Calculated properties

ordered In0.75Al0.25Sb [Cm, monoclinic], Sb-site Bi (site 6 of 8), 1-in-16 replacement
functional: DFT-PBEsol
remark: doubtful: it relaxed to a cell whose proportions differ from the given one's by over 8%
theoretical HOMO-LUMO energy gap ΔE_HL: 0.000 eV

Ba2SrGe6 [Immm, orthorhombic], (100)-oriented surface, film thickness 4.7 Å
functional: DFT-r2SCAN
EA: 2.1 eV

SrCaNi4Sn2 [P-6m2]
functional: WC
D(E) averaged from about 0.4 eV below to about 0.4 eV above E_F: 0.647 states/eV per atom

famatinite Cu3SbS4, Sb-site Au, 1-in-4 replacement
functional: DFT-r2SCAN
substitution energy E_sub: 1.1 eV

ordered RhGa0.25Al0.75 [P4/mmm, tetragonal]
functional: HSE03
D(E) averaged from about 0.4 eV below to about 0.4 eV above E_F: 0.253 states/eV per atom

MgZn3W4O16 [P2], N substituting for O (site 8 of 8), 1 in 32
functional: r²SCAN+D3(BJ)-ATM
net magnetic moment of the simulation cell (spin only): 1 μ_B
largest single-site spin moment (m_max): 0.625 μ_B

Y5Ag [P4/mmm, tetragonal]
functional: HISS
D(E) averaged from about 0.2 eV below to about 0.2 eV above E_F: 1.225 states/eV per atom

HfVGa [P4/nmm, tetragonal], (100)-oriented surface, film thickness 5.5 Å
functional: DFT-HSE06
electron work function: 3.9 eV

SrYAgSTe2 [Cmcm], (010) surface, 21.4 Å film
functional: DFT-HSE06
average distance from each atom to its closest neighbor: 2.756 Å
height difference between the highest and lowest nuclei in the film: 19.80 Å
closest atom–atom distance: 2.575 Å

HfTaS2Se2 [Cm, monoclinic], nanosheet, 1L nanosheet
functional: DFT (LDA)
D(E) averaged from about 0.2 eV below to about 0.2 eV above E_F: 0.382 states/eV per atom

Ba2SrReO6 [I4/m, tetragonal]
functional: DFT-r2SCAN
D(E) averaged from about 0.4 eV below to about 0.4 eV above E_F: 0.333 states/eV per atom
near-E_F spin polarization: 85.56 %
largest single-site spin moment (m_max): 0.542 μ_B

RbCuFCl2 [I4/mcm, tetragonal], (100)-oriented surface, film thickness 3.6 Å
functional: DFT-HSE06
electron work function: 6.1 eV